First-principles data

At the HSE06 hybrid DFT level, Ca2Sb2O7 (space group Fd-3m) shows a computed minimum direct band gap of 1.44 eV.

At the HSE06 hybrid DFT level, Ba7Sn(BO3)6 (space group R-3, no. 148) shows a computed minimum direct band gap of 5.50 eV and a computed band-gap energy (incl. SOC) of 5.43 eV.

According to HSE06 hybrid DFT, the strontium yttrium fluoride SrYF5 (space group C2/c, no. 15) has a computed minimum direct band gap of 9.54 eV.

According to HSE06 hybrid DFT, Ag2In2Te3Se (space group C2, no. 5) has a computed minimum direct band gap of 0.95 eV and a computed band-gap energy (incl. SOC) of 0.76 eV.

According to HSE06 hybrid DFT, Mg2SnGeP4 (space group I-4) has a computed minimum direct band gap of 2.27 eV, a computed band-gap energy (incl. SOC) of 2.25 eV, a ρ_calc of 3.22 g cm⁻³ and a decomposition energy (negative if stable) of 6 meV per atom.

At the HSE06 hybrid DFT level, BiScTe3 (space group R3m) shows a computed minimum direct band gap of 1.47 eV and a computed band-gap energy (incl. SOC) of 0.06 eV.

According to r²SCAN0, La2Si3O9 (space group P6_3/m, no. 176) has a computed minimum direct band gap of 7.42 eV, a ρ_calc of 4.18 g cm⁻³ and a decomposition energy (negative if stable) of 44 meV per atom.

According to HSE06 hybrid DFT, the gallium carbide Ga4C3 (space group R-3m, no. 166) has a computed minimum direct band gap of 2.13 eV, a computed band-gap energy (incl. SOC) of 1.09 eV, a ρ_calc of 6.06 g cm⁻³ and a decomposition energy (negative if stable) of 494 meV per atom.